Simulation summary

isolated neutral Tc–I atom pair, lowest electronic state found, relative to the separate atoms
functional: scalar-relativistic ωB97M-V
remark: not checked against measurements
E_int at R = 0.8 Å: 644.0 eV
E_int at R = 0.9 Å: 409.5 eV
E_int at R = 1 Å: 267.9 eV
E_int at R = 1.1 Å: 177.2 eV
E_int at R = 1.2 Å: 117.4 eV
E_int at R = 1.3 Å: 78.44 eV

Si3N4 in the amorphous state, reaction Si-N + HF → Si-F + H-N of one molecule with one Si-N bond, at one 1.75 Å bond picked as typical, with the attacked Si bonded to 4 N, and the leaving N to 3 Si at angles of 113° and 123° to the bond
functional: r2SCAN+rVV10
remark: this method missed its lab check on reaction energies; a learned potential made the glass; other bonds change too; the molecule splits at another bond first; the attacked bond doesn't fully break
product-state energy with the free molecule plus empty glass as the zero of energy (negative = more stable): -0.17 eV

an O vacancy in amorphous InGaZnO4 (cooled at 270 K/ps), 168-atom sample no. 1
functional: DD-PBE0 + transition-state theory with r2SCAN prefactors
remark: a learned potential made the glass; not checked against measurements; the highest saddle's energy is only estimated; corrected for the glass's own relaxation
E_a of defect diffusion in charge state +2, 100–400 °C: 1.71 eV
log10 of the diffusion pre-exponential factor D_0 in cm²/s, charge state +2, 100 to 400 °C: -0.1

bilayer of WSSe (S-W-Se from the bottom) on MoSSe (Se-Mo-S from the bottom) in AbA CaC stacking, sites lettered from the bottom, anions in capitals, strained to a common lattice
functional: optB86b-vdW
remark: not checked against measurements
theoretical VBM–CBM gap: 1.00 eV

bare monoclinic HfO2(001), O atom (in OH; bonded to H, and to 2 Hf of the surface) of reacted H2O (split into OH (on Hf) and H (on O)), coverage 0.95 per nm²
functional: r2SCAN ΔSCF on r2SCAN+rVV10 geometries
remark: not checked against measurements; the surface is metastable, as it has a lower form; other products may be lower
shift in O 1s core ionisation energy relative to oxygen attached to 2 H in H2O gas: -2.57 eV
initial-state contribution to the O 1s core-level shift relative to O bonded to 2 H in gas-phase H2O: 0.60 eV
final-state contribution to the O 1s core-level shift relative to O bonded to 2 H in gas-phase H2O: -3.17 eV

Fe(C2H8N2)2(H2O)2³⁺ (aq), octahedral, doublet, ligand bound by 4 amine N; ligand, in any protonation state: ethylenediamine
functional: B3LYP-D4/C-PCM with 12 explicit outer waters
⟨r(Fe–N_amine)⟩: 1.995 Å
average Fe–OH₂ bond length: 1.965 Å
no. of H-bonds donated to outer H₂O: 10
n_HB accepted from outer-shell waters: 1

Cu (space group Fm-3m), in tension along [110], other stresses relaxed
functional: r2SCAN meta-GGA
volume strain ε_V in tension at ε = 1%: 0.3 %
volume strain ε_V in tension at ε = 2.5%: 0.7 %
volume strain ε_V in tension at ε = 5%: 1.3 %
volume strain ε_V in tension at ε = 6.2%: 1.4 %
volume strain ε_V in tension at ε = 7.5%: 1.6 %
volume strain ε_V in tension at ε = 8.8%: 1.6 %

the gas-phase reaction RhCp(CO)(PEt3) → RhCp(CO) + PEt3
functional: ωB97M(2)//PBE0-D3(BJ)
remark: not checked against measurements; a ground state's spin is unsure
bond dissociation enthalpy at 298 K: 279.2 kJ/mol